DFT results

According to r²SCAN on r²SCAN+rVV10 geometries, a free-standing (011) film of 8 cation layers cut from monoclinic (P21/c) HfO2 (with 1 H2O taken up on each face per 37 Å² cell) (remark: not checked against measurements; sensitive to the arrangement of H) has an abs(E_vac(top face) − E_vac(bottom face)) of 0.00 eV.
According to r²SCAN on r²SCAN+rVV10 geometries, a free-standing Hf₀.₅Zr₀.₅O₂ slab (parent phase: monoclinic P21/c, orientation: (110), cation layers: 8) (Hf and Zr in alternate planes, with 3 × (O replaced by NH) on each face per 38 Å² cell) (remark: not checked against measurements; sensitive to the arrangement of H) has an abs(E_vac(top face) − E_vac(bottom face)) of 0.01 eV.
At the r²SCAN on r²SCAN+rVV10 geometries level, a free-standing ZrO₂ slab (parent phase: monoclinic P21/c, orientation: (111), cation layers: 8) (with 4 H2O taken up on each face per 49 Å² cell) (remark: not checked against measurements; sensitive to the arrangement of H) shows an abs(E_vac(top face) − E_vac(bottom face)) of 0.00 eV.